DFT results

When K3H3BrCl2I3 [P1] is calculated with LDA, the mean electron effective mass is 0.37 m_e.